Simulation summary

When In3AlN2Sb2 in Pm is calculated with MACE-MPA-0 (machine-learned potential), the bulk modulus is 58 GPa. We ran r2SCAN+D3(BJ) on Lu3K3Se4S2 in C2/m (remark: doubtful) and found that its CBM effective mass is 0.55 m₀. We ran PET-OMat-S (machine-learned potential) on Al2CuPtIr2 in C2 and found that its bulk modulus is 206 GPa. When Lu2NS in R3m is calculated with BEEF-vdW, the electronic density of states near the Fermi level (within about 0.2 eV) is 0.412 states/eV per atom and the average vF is 4.020 10⁵ m/s. When Hg2Cd4S4TeSe in P1 is calculated with HSE06, the density is 5.931 g/cm3, the average nearest-neighbor distance ⟨dNN⟩ is 2.582 angstrom, the a-axis length is 7.399 angstrom, the unit-cell parameter b is 7.400 angstrom, the cell parameter along the c axis is 7.412 angstrom and the mean Te–neighbor distance (4 nearest neighbors) is 2.795 angstrom. When SrN6 in Fddd is calculated with SevenNet-l3i5 (machine-learned potential), the enthalpy of formation is -0.26 eV atom⁻¹. In the lab, SrN6 (Fddd) shows a formation enthalpy of 8.8 kJ/mol (298 K). When SnRaF6 in R-3 is calculated with HSE06+BSE, the exciton binding energy (lowest direct state) is 2.140 eV, the lowest bright exciton energy is 6.140 eV and the refractive index at 589 nm including excitonic effects is 1.589. We ran PBEsol on Li2SiS3 in Cmc21 (pressurized to 8 GPa) and found that its lowest optical phonon frequency at Γ (imaginary shown as negative) is 69.62 1/cm, its one-third of the trace of the high-frequency dielectric tensor is 4.908 and its zero-frequency electronic refractive index (directional average) is 2.215. When In2C in P63/mmc is calculated with HISS, the lowest optical phonon frequency at Γ (imaginary shown as negative) is 43.27 1/cm. We ran r2SCAN on SrLaCo2N2 in P-4m2 (remark: doubtful: a missing or small moment may come from starting with too little spin, or none) and found that its electronic density of states near the Fermi level (within about 0.2 eV) is 0.471 states/eV per atom. When TiKCsF6 in P312 (in the CsKZrF6 lattice) is calculated with r2SCAN, the lowest optical phonon frequency at Γ (imaginary shown as negative) is 28.54 1/cm, the one-third of the trace of the high-frequency dielectric tensor is 1.893, the zero-frequency electronic refractive index (directional average) is 1.376 and the optical anisotropy Δn (ne − no) is -0.022. When Sn2RbCsO3 in C2 is calculated with TM, the CBM effective mass is 1.01 m₀. We ran PET-OMat-S (machine-learned potential) on Ni2RhLa2 in Immm and found that its enthalpy of formation is -0.46 eV atom⁻¹. We ran rMS-RPBEl on MoNb2Hf in P4/mmm (sheared by +4.5% between the [001] and [100] axes) and found that its computed band-gap energy is 0.00 eV. We ran rVV10 on SnTiZrS6 in P3m1 and found that its hole effective mass (harmonic mean over directions) is 0.749 m₀. When AlYSi in Cmcm is calculated with r2SCAN+D3(BJ), the enthalpy of formation is -0.51 eV atom⁻¹. When AlTiMg2 in P4/mmm is calculated with PBEsol, the direction-averaged ρλ is 15.87 10⁻¹⁶ Ω m², the in-plane ρλ product is 13.91 10⁻¹⁶ Ω m², the ρλ along the c-axis is 22.09 10⁻¹⁶ Ω m² and the νH is 0.234. When ZnY4Se7 in Cm is calculated with revPBE0, the computed min. direct gap is 2.558 eV. When NbTaZr in I4mm is calculated with PBEsol, the lowest optical phonon frequency at Γ (imaginary shown as negative) is 131.7 1/cm, the e-ph resistivity at room temperature (I ∥ ab) is 38.06 μΩ·cm, the ρc (phonon-limited, 300 K) is 68.82 μΩ·cm, the e-ph coupling constant is 1.243 and the 300 K electron mean free path is 1.790 nm. When Sn2Pb3S4Se in R3m is calculated with PET-OMAD-S (machine-learned potential), the elastic constant C44 is 45.72 GPa, the νH is 0.296, the polycrystalline longitudinal sound velocity is 3.507 km/s, the transverse elastic wave velocity in the polycrystal is 1.889 km/s and the elastic-constant Debye temperature TD is 213.6 K. We ran PBEsol on GaAl2BN4 in I-4 (at 4 GPa) (remark: without LO-TO splitting) and found that its maximum zone-center phonon frequency (no LO-TO splitting) is 804 1/cm. We ran HSE12s on ordered NbAs0.125P0.875 in Cmm2 and found that its volume is 15.8 Å3/atom. We ran PBEsol+U on ordered GdCoSi1.5Ge1.5 in C2 and found that its electronic density of states near the Fermi level (within about 0.4 eV) is 0.319 states/eV per atom, its spin polarisation in the vicinity of the Fermi level is 2.33 % and its maximum local spin moment is 6.895 μ_B. When InYK2O4 in P2/m is calculated with SevenNet-0 (machine-learned potential), the enthalpy of formation is -2.18 eV atom⁻¹. We ran LDA on ReO3-type ScF3 and found that its total (electronic + ionic) dielectric constant is 7.9. We ran N12-SX on Al4N3P in P-43m and found that its computed band-gap energy is 0.57 eV. When Sc4CB in P2/m (in the Sc4CN lattice) is calculated with HSE06, the electronic density of states near the Fermi level (within about 0.2 eV) is 0.595 states/eV per atom. We ran r2SCAN+SOC on Mg2YAu2 in I4/mmm and found that its electronic density of states near the Fermi level (within about 0.2 eV) is 0.498 states/eV per atom. When AlKH2 in Cmcm is calculated with PBEsol, the volume is 18.7 Å3/atom. We ran PBEsol on PbSi3CGe3 in R3m and found that its computed band-gap energy is 0.00 eV. When AgPt2Ta in I4/mmm is calculated with PBEsol, the lowest optical phonon frequency at Γ (imaginary shown as negative) is 120.5 1/cm, the e-ph resistivity at room temperature (I ∥ ab) is 29.29 μΩ·cm, the ρc (phonon-limited, 300 K) is 26.09 μΩ·cm, the e-ph coupling constant is 0.223 and the 300 K electron mean free path is 9.593 nm. We ran PET-OMAD-S (machine-learned potential) on Ti2PtPd3 in Pmm2 and found that its volume is 14.8 Å3/atom.